DFT results

Crystal  Case  Theory  Remark  Result
OH/H-terminated Si₀.₅Ge₀.₅(100) (OH on Si and H on Ge of each dimer, alternating sides along the row)  N atom (in N2, which has no bond to the surface; bonded to N; accepting an H bond from O; one of 2 alike) of reacted N2O (split into N2 (with no bond to the surface) and O (on Si)), coverage 0.82 × 10¹⁴ cm⁻²  r²SCAN ΔSCF on r²SCAN+rVV10 geometries  not checked against measurements; one random arrangement of the alloy; other products may be lower; less sure, as electrons probably drifted into a level that the hole pulls down; a charge-transfer final state, so the main line may lie higher  N 1s binding energy shift relative to N bonded to N in gas-phase N₂O -2.84 eV; final-state effect on the nitrogen 1s core-level shift from nitrogen bonded to another N atom in an isolated N₂O molecule -3.02 eV
hydroxylated (1̄11) surface of monoclinic HfO₂ with 2.3 terminal and 2.3 bridging OH groups per nm²  N atom (bonded to C and W; one of 2 alike) of intact adsorbed W(NtBu)2(NMe2)2, coverage 0.57 × 10¹⁴ cm⁻²  PBEsol ΔSCF on r²SCAN+rVV10 geometries  not checked against measurements; at best metastable, as a reacted form is lower  core-level N 1s binding-energy shift (relative to N bonded to C and W in gaseous W(NtBu)2(NMe2)2) 0.19 eV
hydroxylated anatase TiO2(001), with 4.7 terminal OH per nm²  N atom (in C8H25N4Ti; bonded to H, 2 C and Ti; donating an H bond to O) of reacted Ti(NMe2)4 (turned into C8H25N4Ti (with H from the slab, on O)), coverage 0.78 per nm²  PBEsol ΔSCF on r²SCAN+rVV10 geometries  not checked against measurements; the real surface's full reconstruction is left out; other products may be lower  N 1s XPS chemical shift vs. N bonded to 2 C and Ti in gas-phase Ti[N(CH3)2]4 2.63 eV
Al₂O₃/GaN(0001) stack  N atom (bonded to 3 Ga at 1.85 Å; 2.1 Å from the defect's centre; 3.5 Å into the GaN from the interface at the N face (000-1) of GaN) at a Ga vacancy (charge -2; spin moment 1 μB; 4.2 Å into the GaN from the interface at the N face (000-1) of GaN) in a stack  PBEsol ΔSCF on HSE06 geometries  atoms' shifts narrowly missed their lab check; one small model of the interface; the glass has partly ordered; the mean of any spin-split line  N 1s core-level shift relative to the same atom in the defect-free structure -2.05 eV